Within r²SCAN+rVV10, the reaction [C5H4N]* + Mo(PhEt)2 → [C5H4N]Mo(PhEt)* + PhEt (Mo(PhEt)2 = bis(ethylbenzene)molybdenum) at a full inhibitor layer of pyridine (bound by pyridine → C5H4N* + ½ H2; 4.7 per nm²), less one molecule per cell, on clean (110) facet of W (1.48 nm² periodic slab model) (remark: not checked against measurements; a structure isn't fully relaxed; from a constrained structure, not a true saddle; the top may be a constrained point on the way into the layer) is found to have a transition-state level, with the zero of energy at the separated reactants of 1.26 eV.
Within r²SCAN+rVV10, the reaction RuCp2 → C10H9Ru* + H* (by C-H scission; RuCp2 = bis(cyclopentadienyl)ruthenium) at a full inhibitor layer of aniline (bound by aniline → C6H6N* + ½ H2; 5.4 per nm²) on clean (111) facet of Cu (1.48 nm² periodic slab model) (remark: not checked against measurements; a surface atom is drawn up, over an unknown barrier; from a constrained structure, not a true saddle) is found to have a transition-state level, with the zero of energy at the separated reactants of 3.04 eV, an activation barrier from the adsorbed state of 3.50 eV and an E<sub>TS</sub>(inhibited) − E<sub>TS</sub>(uninhibited), each at its best site of 2.82 eV.
Within r²SCAN on r²SCAN+rVV10 geometries, the reaction Si-C + H2S → Si-SH + H-C of one molecule with one Si-C bond in a-SiCN:H with 39 at.% H (modeled as Si<sub>36</sub>N<sub>22</sub>C<sub>28</sub>H<sub>54</sub>) (minimum over the sampled bonds of this type) (remark: barely checked against measurements; the glass is a bond-switching model; probably about 0.2 eV too low, to judge by coupled cluster on molecules; a higher saddle may lie on the way) is found to have a transition-state energy relative to the gas-phase molecule and pristine glass of 0.94 eV.
Within PBE0-D3(BJ) on r²SCAN+rVV10 geometries, the reaction Si-O + NH3 → Si-NH2 + H-O of one molecule with one Si-O bond in amorphous silicon oxycarbide with 9% C and no H (modelled as Si42C10O64) (at one 1.61 Å bond picked as typical, with the attacked Si bonded to 4 O, and the leaving O to 2 Si at an angle of 129° to the bond) (remark: barely checked against measurements; the glass is a bond-switching model; probably about 0.2 eV too low, to judge by coupled cluster on molecules; the attacked bond doesn't fully break) is found to have a transition-state energy relative to the gas-phase molecule and pristine glass of 1.68 eV and an activation energy relative to the molecule's lowest-energy state next to the bond of 2.11 eV.
The reaction P=O + H2O → P(OH)-OH of one molecule with one P=O bond in P-doped amorphous SiO2 (PSG) with eight Si atoms for every P atom (simulation cell Si<sub>32</sub>P<sub>4</sub>O<sub>74</sub>) (at one 1.46 Å bond picked as typical, with the attacked P bonded to 4 O, and the double bond's O to 1 P) was studied in PBE0-D3(BJ) on r²SCAN+rVV10 geometries (remark: barely checked against measurements; the glass is a bond-switching model; probably about 0.2 eV too low, to judge by coupled cluster on molecules), where its transition-state energy relative to the gas-phase molecule and pristine glass equals 1.16 eV and its activation energy relative to the molecule's lowest-energy state next to the bond equals 1.67 eV.
Within rev-vdW-DF2//r²SCAN+rVV10, the reaction O-H* + Ru(PhEt)(Et-chd) → O-Ru(PhEt)(Et-chd·H)* (Ru(PhEt)(Et-chd) = (1-ethyl-1,4-cyclohexadiene)(ethylbenzene)ruthenium) at a full inhibitor layer of bis(dimethylamino)dimethylsilane (bound by SiMe2(NMe2)2 + H* → SiC4H12N* + C2H7N; 2.1 per nm²) on OH-terminated amorphous SiO<sub>2</sub> (4.1 OH nm⁻²) (1.45 nm² periodic slab model) (remark: not checked against measurements; a structure isn't fully relaxed; from a constrained structure, not a true saddle; includes a rearrangement of the surface; one patch of a glass that a learned potential made; the slab has a lower form) is found to have a transition-state level, with the zero of energy at the separated reactants of 3.31 eV, an activation barrier from the adsorbed state of 4.10 eV and an E<sub>TS</sub>(inhibited) − E<sub>TS</sub>(uninhibited), each at its best site of 3.95 eV.
Within HSE06-D3(BJ)//r²SCAN+rVV10, the reaction N-H* + Ru(dmpd)2 → N-Ru(dmpd)* + Hdmpd (Ru(dmpd)2 = bis(2,4-dimethylpentadienyl)ruthenium) at a full inhibitor layer of acetylacetone (enol) (bound by Hacac + NH2* → C5H7O2* + NH3; 3.4 per nm²) on NH<sub>2</sub>/NH-terminated amorphous Si<sub>3</sub>N<sub>4</sub> (4.3 NH<sub>2</sub>/nm², 4.3 NH/nm²) (1.16 nm² periodic slab model) (remark: not checked against measurements; from a constrained structure, not a true saddle; its edge-sharing tetrahedra may be unusually reactive; one patch of a glass that a learned potential made; the slab has a lower form) is found to have a transition-state level, with the zero of energy at the separated reactants of 9.40 eV, an activation barrier from the adsorbed state of 10.12 eV and an E<sub>TS</sub>(inhibited) − E<sub>TS</sub>(uninhibited), each at its best site of 9.14 eV.
Within rev-vdW-DF2//r²SCAN+rVV10, the reaction [C2H5O]* + Ru(EtCp)2 → EtCp* + [C2H5O]Ru(EtCp) (Ru(EtCp)2 = bis(ethylcyclopentadienyl)ruthenium) at a full inhibitor layer of ethanol (bound by EtOH → C2H5O* + ½ H2; 6.7 per nm²) on bare TiN(100) (1.78 nm² cell) (remark: not checked against measurements; from a constrained structure, not a true saddle) is found to have a transition-state level, with the zero of energy at the separated reactants of 8.31 eV and an activation barrier from the adsorbed state of 8.86 eV.
Within optB88-vdW//r²SCAN+rVV10, the reaction [C2H3O2]* + WF6 → F* + [C2H3O2]WF5* at a full inhibitor layer of acetic acid (bound by AcOH + OH* → C2H3O2* + H2O; 5.4 per nm²), less one molecule per cell, on OH-terminated amorphous Al<sub>2</sub>O<sub>3</sub> (7.2 OH nm⁻²) (1.11 nm² periodic slab model) (remark: not checked against measurements; one patch of a glass that a learned potential made; the reference layer relaxed to a lower form; the slab has a lower form) is found to have a transition-state level, with the zero of energy at the separated reactants of 0.07 eV, an activation barrier from the adsorbed state of 0.73 eV and a reaction energy before product desorption, relative to the separated reactants of -0.14 eV.
The reaction Si-C + H2 → Si-H + H-C of one molecule with one Si-C bond in amorphous Si<sub>40</sub>O<sub>40</sub>N<sub>18</sub>C<sub>10</sub>H<sub>14</sub> cell representing SiOCN with 11 at.% H (at one 1.98 Å bond picked for a low transition state, with the attacked Si bonded to 2 O, 1 N and 1 C, and the leaving C to 2 H and 2 Si at angles of 97°, 109° and 140° to the bond) was studied in r²SCAN on r²SCAN+rVV10 geometries (remark: barely checked against measurements; the glass is a bond-switching model; other bonds change too; probably about 0.2 eV too low, to judge by coupled cluster on molecules), where its transition-state energy relative to the gas-phase molecule and pristine glass equals 1.77 eV and its activation energy relative to the molecule's lowest-energy state next to the bond equals 1.79 eV.
The reaction Si-OH + HCl → Si-Cl + H2O of one molecule with one Si-OH bond in amorphous SiO2 with one OH group to six Si (modelled as Si36O75H6) (at one 1.62 Å bond picked as typical, with the attacked Si bonded to 4 O, and the leaving O to 1 H and 1 Si at an angle of 115° to the bond) was studied in r²SCAN on r²SCAN+rVV10 geometries (remark: barely checked against measurements; the glass is a bond-switching model; probably about 0.2 eV too low, to judge by coupled cluster on molecules; leaves out any barrier to the bond's final parting), where its transition-state energy relative to the gas-phase molecule and pristine glass equals 1.23 eV and its activation energy relative to the molecule's lowest-energy state next to the bond equals 1.13 eV.
Within r²SCAN+rVV10, the reaction [C4H12NSi]H* + Ru(EtCp)2 → [C4H12NSi]Ru(EtCp)* + EtCpH (Ru(EtCp)2 = bis(ethylcyclopentadienyl)ruthenium) at a full inhibitor layer of bis(dimethylamino)dimethylsilane (bound by SiMe2(NMe2)2 + 2 H* → SiC4H13N* + C2H7N; 2.0 per nm²) on W native oxide, modeled as a-WO<sub>3</sub> with 4.1 OH/nm² (1.46 nm² periodic slab model) (remark: not checked against measurements; a structure isn't fully relaxed; from a constrained structure, not a true saddle; one patch of a glass that a learned potential made) is found to have a transition-state level, with the zero of energy at the separated reactants of 4.05 eV and an activation barrier from the adsorbed state of 4.86 eV.
The reaction MoCl5 → MoCl4* + Cl* at a full inhibitor layer of ethanethiol (bound by EtSH → C2H5S* + ½ H2; 5.9 per nm²), less one molecule per cell, on clean (110) facet of Mo (1.54 nm² periodic slab model) was studied in optB88-vdW//r²SCAN+rVV10 (remark: not checked against measurements; an unconfirmed saddle; the inhibitors move aside, over an unknown barrier), where its transition-state level, with the zero of energy at the separated reactants equals -3.33 eV and its activation barrier from the adsorbed state equals 0.12 eV.
The reaction [C4H7O]* + Ru(tmm)(CO)3 → [C4H7O]Ru(tmm)(CO)2* + CO (Ru(tmm)(CO)3 = tricarbonyl(trimethylenemethane)ruthenium) at a full inhibitor layer of butanal (bound by butanal → C4H7O* + ½ H2; 3.8 per nm²) on clean (0001) facet of Ru (1.57 nm² periodic slab model) was studied in optB88-vdW//r²SCAN+rVV10 (remark: not checked against measurements; from a constrained structure, not a true saddle), where its transition-state level, with the zero of energy at the separated reactants equals 1.88 eV and its activation barrier from the adsorbed state equals 2.62 eV.
Within optB88-vdW//r²SCAN+rVV10, the reaction [C4H9S]* + HfI4 → I* + [C4H9S]HfI3 at a full inhibitor layer of butanethiol (bound by BuSH + OH* → C4H9S* + H2O; 3.3 per nm²), less one molecule per cell, on OH-terminated amorphous HfO<sub>2</sub> (6.7 OH nm⁻²) (1.19 nm² periodic slab model) (remark: not checked against measurements; from a constrained structure, not a true saddle; one patch of a glass that a learned potential made) is found to have a transition-state level, with the zero of energy at the separated reactants of -1.42 eV and an activation barrier from the adsorbed state of 0.17 eV.
The reaction P=O + H2O → P(OH)-OH of one molecule with one P=O bond in BPSG with an atomic ratio B:P:Si = 3:2:14 (modeled as Si<sub>28</sub>B<sub>6</sub>P<sub>4</sub>O<sub>75</sub>) (minimum over the sampled bonds of this type) was studied in PBE0-D3(BJ) on r²SCAN+rVV10 geometries (remark: barely checked against measurements; the glass is a bond-switching model; probably about 0.2 eV too low, to judge by coupled cluster on molecules; a higher saddle may lie on the way), where its transition-state energy relative to the gas-phase molecule and pristine glass equals 0.48 eV.